{"formula": "CH2CHCO* → CHCHCO* + H* on Ru(0001)", "xc": "r²SCAN+rVV10//rev-vdW-DF2", "remark": "not checked against measurements", "reaction energy (each species adsorbed separately) [eV]": -0.40}
{"formula": "α-cristobalite SiO2(101) with 4.9 Q3 silanols (single Si-OH) per nm²", "case": "reaction O-Sn(NMe2)3* → O-SnH(NMe2)2* + MeN=CH2 (β-hydride elimination; following O-H* + Sn(NMe2)4 → O-Sn(NMe2)3* + HNMe2; the grafted Sn is bonded to one O of the surface), 1.63 nm² cell", "xc": "HSE06-D3(BJ)//r²SCAN+rVV10", "remark": "not checked against measurements", "reaction energy (to the separated products, at the best site found) [eV]": 1.40}
{"formula": "MoOCl4* → MoCl4* + O* on the Si-terminated Mo5Si3(110) surface", "xc": "optB88-vdW//rev-vdW-DF2", "remark": "this method puts whole depositions too far uphill; a bond is so stretched that an adsorbate may be little more than its pieces", "reaction energy (each species adsorbed separately) [eV]": -1.02}
{"formula": "clean (100) surface of TiN", "case": "reaction [C4H9S]* + HfCl4 → Cl* + [C4H9S]HfCl3 at a full inhibitor layer of butanethiol (bound by BuSH → C4H9S* + ½ H2; 5.6 per nm²), 1.78 nm² cell", "xc": "optB88-vdW//r²SCAN+rVV10", "remark": "not checked against measurements; other bonds change too; the reference layer relaxed to a lower form", "reaction energy (from the separated reactants to the separated products) [eV]": 1.96}
{"formula": "the reaction CoH* → Co* + H* on Co/Si-terminated CoSi(100)", "xc": "optB88-vdW//rev-vdW-DF2", "remark": "this method puts whole depositions too far uphill", "reaction energy (each species adsorbed separately) [eV]": 0.42}
{"formula": "elementary step *Mo(acac)2 → *Mo(acac) + *acac on the Mo(110) facet", "case": "acac: acetylacetonate", "xc": "RPBE//rev-vdW-DF2", "remark": "this method puts whole depositions too far uphill", "reaction energy (each species adsorbed separately) [eV]": -0.34}
{"formula": "reaction Ir(MeCp)(cod)* → Ir(cyclo[C(CH2)CHCHCHCH])(cod)* + H* on Ir(111)", "case": "cod: 1,5-cyclooctadiene", "xc": "optB88-vdW//rev-vdW-DF2", "remark": "this method puts whole depositions too far uphill", "reaction energy (each species adsorbed separately) [eV]": -2.68}
{"formula": "Cu(111) (clean surface)", "case": "reaction Ru(EtCp)(NC4H4) → Ru(EtCp)* + NC4H4* (Ru(EtCp)(NC4H4) = (ethylcyclopentadienyl)(pyrrolyl)ruthenium), 0.88 nm² cell", "xc": "RPBE//r²SCAN+rVV10", "remark": "not checked against measurements", "reaction energy (from the separated reactants to the adsorbed products) [eV]": 1.44}
{"formula": "amorphous Si-O-C network in which 9% of the atoms are C and none are H (model stoichiometry Si42C10O64)", "case": "reaction Si-C + NH3 → Si-NH2 + H-C of one molecule with one Si-C bond, at one 1.97 Å bond picked as typical, with the attacked Si bonded to 3 O and 1 C, and the leaving C to 4 Si at angles of 100°, 110° and 111° to the bond", "xc": "PBE0-D3(BJ) on r²SCAN+rVV10 geometries", "remark": "the same calculation in r2SCAN+rVV10 missed its lab check on reaction energies; the glass is a bond-switching model; other bonds change too", "reaction energy (from the free gas and the empty glass, negative if favourable) [eV]": 0.29}
{"formula": "reaction SiH2Cl2* → SiH2Cl* + Cl* on Ni/Si-terminated NiSi(111) precovered with 1.9 acac per nm²", "case": "1.54 nm² cell, acac: acetylacetonate", "xc": "optB88-vdW//rev-vdW-DF2", "remark": "not checked against measurements", "reaction energy (each species adsorbed separately) [eV]": -1.07}
{"formula": "clean Si(001)-2×1 terminated by a monolayer of Ge", "case": "reaction C (adatom) + Ge (top layer) → C (top layer) + Ge (adatom) (an adatom's exchange into the top layer), 2.36 nm² cell", "xc": "rev-vdW-DF2//r²SCAN+rVV10", "remark": "not checked against measurements", "reaction energy [eV]": -1.22, "reaction energy (to the product, at the best site found) [eV]": -1.42}
{"formula": "otherwise clean Si(001)-2×1 with an in-plane strain of +3.0%", "case": "reaction SiH2* → SiH* + H* (decomposition of an adsorbed fragment; the group's H moves to a surface Si atom that is bonded to its site) bridging neighbouring atoms of two dimers in one row (Si and Si), 2.51 nm² cell", "xc": "rev-vdW-DF2//r²SCAN+rVV10", "remark": "not checked against measurements; a bare dimer is flat rather than buckled in some state; a state with two lone dangling bonds may have a lower, spin-polarized form; on this stretched face a flat dimer may be lower; the reference surface isn't in its lowest form", "reaction energy [eV]": 0.14}
{"formula": "reaction Ni(iPr-amd)* → Ni(CH3CH(CH3)NC(CH2)NCH(CH3)CH3)* + H* on Si-terminated NiSi2(111)", "case": "iPr-amd: N,N'-diisopropylacetamidinate", "xc": "r²SCAN+rVV10//rev-vdW-DF2", "remark": "this method puts whole depositions too far uphill", "reaction energy (each species adsorbed separately) [eV]": 0.73}
{"formula": "Ir(CH2CHCH2)(CO)2* → Ir(CH2CHCH2)(CO)* + CO* step on the Si-terminated IrSi(011) surface, indexed with b < a < c", "xc": "r²SCAN+rVV10//rev-vdW-DF2", "remark": "this method puts whole depositions too far uphill", "reaction energy (each species adsorbed separately) [eV]": -0.20}
{"formula": "H transfer from adsorbed CH2NH2 to the Si/Ti-terminated C54-TiSi2(131) surface (unit cell with a < b < c) to give CHNH2* and H*", "xc": "rev-vdW-DF2", "remark": "not checked against measurements", "reaction energy (each species adsorbed separately) [eV]": 0.10}
{"formula": "Ta(NH)F4* → Ta(NH)F3* + F* on the N-terminated ε-TaN(10-11) surface", "xc": "RPBE//rev-vdW-DF2", "remark": "this method puts whole depositions too far uphill", "reaction energy (each species adsorbed separately) [eV]": -1.40}
{"formula": "SiH2N(CH3)2* → N(CH3)2* + SiH2* on the Si-terminated (10-11) surface of hexagonal MoSi2", "xc": "rev-vdW-DF2", "remark": "not checked against measurements; the surface itself rearranges", "reaction energy (each species adsorbed separately) [eV]": -0.05}
{"formula": "the reaction AlH(CH3)2Br* + TiBr3* → Ti(CH3)Br3* + AlH(CH3)Br* on Al-terminated γ-TiAl(110)", "xc": "optB88-vdW//rev-vdW-DF2", "remark": "this method puts whole depositions too far uphill; a bond is so stretched that an adsorbate may be little more than its pieces", "reaction energy (each species adsorbed separately) [eV]": -0.38}
{"formula": "SiCl(CH3)2* → Si(CH3)2* + Cl* on Co(0001)", "xc": "RPBE//rev-vdW-DF2", "remark": "not checked against measurements", "reaction energy (each species adsorbed separately) [eV]": -0.31}
{"formula": "the reaction Al(C2H5)F* → AlF* + C2H5* on Al-terminated Al3Ti(110)", "xc": "r²SCAN+rVV10//rev-vdW-DF2", "remark": "this method puts whole depositions too far uphill", "reaction energy (each species adsorbed separately) [eV]": 0.71}
{"formula": "clean Si(001)-2×1, strained by −1.5% in its plane", "case": "reaction Sn (adatom) + Si (top layer) → Sn (top layer) + Si (adatom) (an adatom's exchange into the top layer), 2.29 nm² cell", "xc": "RPBE//r²SCAN+rVV10", "remark": "not checked against measurements; a bare dimer is flat rather than buckled in some state", "reaction energy [eV]": 0.28}
{"formula": "B- and P-doped silica glass with B:P:Si = 3:2:14 (simulated as Si28B6P4O75)", "case": "reaction B-O + HCl → B-Cl + H-O of one molecule with one B-O bond, mean over 3 typical bonds", "xc": "rev-vdW-DF2 on r²SCAN+rVV10 geometries", "remark": "the same calculation in r2SCAN+rVV10 missed its lab check on reaction energies; the glass is a bond-switching model; at some sites the attacked bond doesn't fully break", "reaction energy (from the free gas and the empty glass, negative if favourable) [eV]": 0.54}
{"formula": "amorphous Si3N4 with 4.3 NH2 and 4.3 NH per 100 Å² of surface", "case": "reaction N-H* + GeCl4 → N-GeCl3* + HCl, 1.16 nm² cell", "xc": "HSE06-D3(BJ)//r²SCAN+rVV10", "remark": "not checked against measurements; its edge-sharing tetrahedra may be unusually reactive; one patch of a glass that a learned potential made; the slab has a lower form", "reaction energy (from the separated reactants to the separated products) [eV]": -0.28}
{"formula": "reaction Sc(cyclo[CCHCHCHCH])* → Sc* + cyclo[CCHCHCHCH]* on Al/Sc-terminated Al3Sc(111) precovered with 13.8 Al per nm²", "case": "1.16 nm² cell", "xc": "RPBE//rev-vdW-DF2", "remark": "this method puts whole depositions too far uphill; the surface itself rearranges", "reaction energy (each species adsorbed separately) [eV]": 2.34}
{"formula": "C4* (star) → CCC* + C* on Al3Ta(110) (Al-terminated)", "case": "star-C4: three bare carbon atoms around a fourth", "xc": "rev-vdW-DF2", "remark": "not checked against measurements", "reaction energy (each species adsorbed separately) [eV]": -0.41}
{"formula": "amorphous HfO2 with 6.7 OH/nm²", "case": "reaction [C2H5S]* + HfCp(NMe2)3 → NMe2* + [C2H5S]Hf(C5H5)(NMe2)2 (HfCp(NMe2)3 = (cyclopentadienyl)tris(dimethylamido)hafnium) at a full inhibitor layer of ethanethiol (bound by EtSH + OH* → C2H5S* + H2O; 3.3 per nm²), 1.19 nm² cell", "xc": "rev-vdW-DF2//r²SCAN+rVV10", "remark": "not checked against measurements; one patch of a glass that a learned potential made", "reaction energy (from the separated reactants to the adsorbed products) [eV]": -0.39}
{"formula": "otherwise clean germanium (001)-(2×1) surface", "case": "reaction BH2* → BH* + H* (decomposition of an adsorbed fragment; the group's H moves to a surface Ge atom that is bonded to its site, and its B atom bonds to a surface Ge atom that is bonded to its site) at neighbouring atoms of two dimers in one row (Ge-BH2 and Ge-H), 2.56 nm² cell", "xc": "RPBE//r²SCAN+rVV10", "remark": "not checked against measurements; other bonds change too; the surface rearranged as it relaxed", "reaction energy [eV]": 0.39}
{"formula": "a-In2O3", "case": "reaction In-O + H2O → In-OH + H-O of one molecule with one In-O bond, at one 2.07 Å bond picked for a low transition state and for a low product, with the attacked In bonded to 5 O, and the leaving O to 3 In at angles of 90° and 143° to the bond", "xc": "r²SCAN on r²SCAN+rVV10 geometries", "remark": "the same calculation in r2SCAN+rVV10 missed its lab check on reaction energies; a learned potential made the glass; other bonds change too; the search is unsure in glasses with a metal; the attacked bond doesn't fully break", "reaction energy (from the free gas and the empty glass, negative if favourable) [eV]": -0.35}
{"formula": "hydroxylated alpha-Al2O3 (0001) surface with 15.3 bridging OH groups per square nanometre", "case": "reaction O-H* + CoCp2 → O-Co(C5H5)* + CpH (first ligand exchange), 1.37 nm² cell", "xc": "HSE06-D3(BJ)//r²SCAN+rVV10", "remark": "not checked against measurements; its electronic state is in doubt", "reaction energy (from the separated reactants to the separated products) [eV]": 0.13, "reaction energy (from the separated reactants to the separated products, at the best site found) [eV]": -0.25}
{"formula": "bare Pt(111)", "case": "reaction MoO2Cl* → MoO2* + Cl* (further dissociation; following MoO2Cl2 → MoO2Cl* + Cl*; the grafted Mo is bonded to three Pt of the surface), 1.07 nm² cell", "xc": "rev-vdW-DF2//r²SCAN+rVV10", "remark": "not checked against measurements; its electronic state is in doubt", "reaction energy [eV]": 0.55, "reaction energy (to the product, at the best site found) [eV]": 0.52}
{"formula": "W(110) (clean surface)", "case": "reaction Mo(NMe2)4 → C8H23MoN4* + H* (by C-H scission; Mo(NMe2)4 = tetrakis(dimethylamido)molybdenum) at a full inhibitor layer of acetylacetone (enol) (bound by Hacac → C5H7O2* + ½ H2; 2.7 per nm²), 1.48 nm² cell", "xc": "optB88-vdW//r²SCAN+rVV10", "remark": "not checked against measurements; a product has no bond to the surface, and might desorb", "reaction energy (from the separated reactants to the adsorbed products) [eV]": -0.24}
{"formula": "the reaction SiClCH3* → SiCH3* + Cl* on Ni-terminated δ-Ni2Si(100) (axes b < a < c)", "xc": "rev-vdW-DF2", "remark": "not checked against measurements", "reaction energy (each species adsorbed separately) [eV]": -0.15}